ilmenite NiTiO3 [R-3, No. 148], K at the Ti position, 1 of 8 replaced; DFT (PBEsol) (remark: not the ground state); total spin magnetic moment of the cell 13 μ_B; largest local spin magnetic moment μ_spin 1.493 μ_B
silicon dioxide (SiO2) [No. 72], Be substituting for Si (Be_Si) (site 2 of 2), 1/12 substitution; DFT (r2SCAN); total spin magnetic moment of the cell 2 μ_B; largest local spin magnetic moment μ_spin 0.393 μ_B